Task: estimate the r²SCAN-D4//PBE0-D3(BJ) result for the gas-phase reaction Ir(acac)(chd) → Ir(acac) + chd (acac: acetylacetonato, chd: 1,3-cyclohexadiene) (remark: not checked against measurements).
Answer: bond dissociation enthalpy at 298 K 411.5 kJ/mol

Task: estimate the r²SCAN ΔSCF on r²SCAN+rVV10 geometries result for a surface O atom (bonded to H and Ga, and to In of the adsorbate; donating an H bond to O; 0.2 Å below the adsorbate-free surface's top heavy atom) beside intact adsorbed InEt3 on amorphous InGaZnO4 with 6.9 OH per nm² (coverage 0.86 per nm²) (remark: its lab check passed, but had no case like this; one small patch, and a learned potential made the glass; the surface is metastable, as it has a lower form).
Answer: core-level O 1s binding energy (from the vacuum level of the adsorbate-free surface, calibrated to one measured line) 536.54 eV, core-level O 1s binding-energy shift (relative to the substrate's own line) 2.00 eV, initial-state part of the O 1s shift (relative to the substrate's own line) 0.82 eV and final-state (screening) part of the O 1s shift (relative to the substrate's own line) 1.18 eV

Q: What does PBEsol on HSE06 geometries give for As on Si's site next to Zn on Si's site in diamond cubic Si (space group Fd-3m) (charge 0, spin 1/2, about Cs symmetry, nucleus: As with 3 Si at 2.39 Å and 1 Zn at 2.45 Å, part of the defect, 3.93 Å from the atom with the most spin)?
A: The quadrupole coupling eQVzz/h of ⁷⁵As is -93.7 MHz and the net spin on the atom (in its Voronoi cell) is 0.006 electrons.

Q: What does transition-state theory on rev-vdW-DF2//r²SCAN+rVV10 (no better than guessing on published processes) give for the initial uptake of (1-ethyl-1,4-cyclohexadiene)(ethylbenzene)ruthenium after the inhibitor acetic acid (100 Pa; a full layer wherever it stays) on bare Ru(0001) versus methylated amorphous SiO2 (a model of SiOCH), with 2.8 Si-CH3 and 1.4 OH per nm² (precursor at 10 Pa) (remark: this method missed its lab check on sticking probabilities; first steps on ideal surfaces, not a film's selectivity; one patch of a glass that a learned potential made; the limits are for a further step that takes 1 s or no time; the slab may have a lower form; this approach missed its lab check on selectivity; uptake on Ru(0001) is rough; uptake on SiOCH may be too low)?
A: The lower limit of log10 of the uptake rate on Ru(0001) over that on SiOCH (150 °C) is -19.6, the lower limit of log10 of the uptake rate on Ru(0001) over that on SiOCH (250 °C) is -15.4, the lower limit of log10 of the uptake rate on Ru(0001) over that on SiOCH (350 °C) is -12.5, the upper limit of log10 of the uptake rate on Ru(0001) over that on SiOCH (150 °C) is -15.8, the upper limit of log10 of the uptake rate on Ru(0001) over that on SiOCH (250 °C) is -9.8 and the upper limit of log10 of the uptake rate on Ru(0001) over that on SiOCH (350 °C) is -5.6.

Q: What does rev-vdW-DF2 give for CH₂ on CH-precovered Ir(111) (7.8 CH/nm²) (in-plane cell area 1.03 nm²) (remark: this method missed its lab check on clean surfaces)?
A: The formation energy (against CH4(g) and H2(g)) is 0.95 eV.

Q: What does LAK give for LuAlB4 (space group Pbam) (r2SCAN structure, axes c < a < b)?
A: The ballistic conductance per area (across the (001) plane) is 0.463 ×10¹⁵ S/m², the ballistic conductance per area (across the (100) plane) is 0.260 ×10¹⁵ S/m², the ballistic conductance per area (across the (010) plane) is 0.260 ×10¹⁵ S/m², the ballistic conductance per area (across the (110) plane) is 0.260 ×10¹⁵ S/m², the ballistic conductance per area (across the (101) plane) is 0.421 ×10¹⁵ S/m² and the ballistic conductance per area (across the (011) plane) is 0.449 ×10¹⁵ S/m².

Q: What does rev-vdW-DF2//r²SCAN+rVV10 give for the reaction 1/2 Br2(g) → Br(surface) on Br adsorbed on clean Ru(0001), coverage 1.3 nm⁻² (surface area of 0.76 nm² per cell) (remark: r2SCAN+rVV10 missed its lab check)?
A: The mean reaction energy (from zero up to this coverage) is -2.47 eV.

Q: What does HSE06 ΔSCF on r²SCAN geometries give for a Zn atom (neighbours O at 1.84, 1.90 and 1.92 Å; nearest metal Zn at 2.97 Å) in amorphous Ga-Zn oxide (Ga:Zn = 1:5) (defect-free, quenched sample 2) (remark: not checked against measurements; a learned potential made the glass)?
A: The core-level Zn 2p binding-energy shift (relative to its element's mean in the defect-free film) is 0.48 eV.

Task: estimate the r²SCAN on HSE06 geometries result for a complex of a substitutional lanthanum impurity at the hafnium site and a missing oxygen atom (La_Hf–V_O) in monoclinic hafnia (charge +2, spin 1/2, on the O site with 3 Hf at a mean 2.08 Å, about C1 symmetry, nucleus: Hf with 7 O at 2.06 to 2.18 Å, 4.34 Å from the atom with the most spin) (remark: the isotropic part lacks core polarization).
Answer: isotropic ¹⁷⁷Hf hyperfine coupling a 3.90 MHz and axial ¹⁷⁷Hf hyperfine coupling b (A∥ = a + 2b) 1.18 MHz

Task: estimate the HSE06-D3(BJ)//r²SCAN+rVV10 result for the reaction [C5H7O2]* + HfCl4 → Cl* + [C5H7O2]HfCl3* at a full inhibitor layer of acetylacetone (enol) (bound by Hacac + OH* → C5H7O2* + H2O; 2.8 per nm²) on OH-covered wurtzite CoO(0001) (5.7 bridging OH/nm²) as a model for the native oxide on Co (A = 1.40 nm² per cell) (remark: not checked against measurements; other bonds change too).
Answer: reaction energy (from the separated reactants to the adsorbed products) -2.82 eV

Task: estimate the DD-r²SCAN + one-dimensional multiphonon theory with HSE06 coupling result for a substitutional gallium impurity at the phosphorus site (Ga_P) in indium phosphide (InP) (total spin moment of 0 μB in the +4 charge state and 1 μB in the +3 charge state, with a metastable structure in the +3 charge state) (remark: it has rearranged away from the named sites; one charge is never the lowest (negative U); such values missed their lab check badly, and real capture can be far faster).
Answer: direct multiphonon capture cross-section at 300 K (hole capture at charge +3) 2.1e-18 cm²

Q: What does harmonic transition-state theory on RPBE//rev-vdW-DF2 give for Al(Me-amd)I* → Al(Me-amd)* + I* on the Al/Ir-terminated IrAl(110) surface (Me-amd: N,N'-dimethylacetamidinate)?
A: The log10 of the forward rate constant in s⁻¹ (200 °C) is 11.4, the log10 of the forward rate constant in s⁻¹ (300 °C) is 11.6, the log10 of the forward rate constant in s⁻¹ (400 °C) is 11.7 and the log10 of the backward rate constant in s⁻¹ (300 °C, per site at unit coverages) is 8.1.

Task: estimate the PBEsol ΔSCF on r²SCAN+rVV10 geometries result for a Cl atom (in C3H7Cl2Si; bonded to Si, and to Zr of the surface; Cl-Si 2.25 Å, Cl-surface Zr 2.73 Å) of reacted Si(nPr)Cl3 (split into C3H7Cl2Si (on O and Zr) and Cl (on Zr)) on hydroxylated monoclinic ZrO2(-111), with 4.5 bridging OH per nm² (coverage 0.75 per nm²) (remark: not checked against measurements; other products may be lower).
Answer: core-level Cl 2p3/2 binding-energy shift (relative to Cl bonded to Si in gaseous Si(nPr)Cl3) -2.23 eV

Q: What does TASK give for C on Si's site near the interface of SiO2 on Si(001) (in the silicon, 3.8 Å away from interface 1) (remark: one site in one model; shallow levels aren't counted)?
A: The stable charge across the gap of Si is 0.00 e.

Q: What does r2SCAN meta-GGA give for diffusion of interstitial copper in bixbyite indium(III) oxide (path: the lowest for long-range travel, charge +1) (remark: not checked against measurements)?
A: The lowest principal value of the saddle's elastic dipole less the ground state's orientation average (positive if it expands the crystal) is -3.1 eV, the middle principal value of the saddle's elastic dipole less the ground state's orientation average (positive if it expands the crystal) is 0.0 eV and the highest principal value of the saddle's elastic dipole less the ground state's orientation average (positive if it expands the crystal) is 1.0 eV.

Q: What does r²SCAN+rVV10 give for EtNH2 adsorbed on bare Rh(111) (molecular adsorption, coverage 1.01 nm⁻²)?
A: The shortest bond from adsorbate N to surface Rh is 2.13 Å and the largest change in C-N bond length on adsorption is 0.021 Å.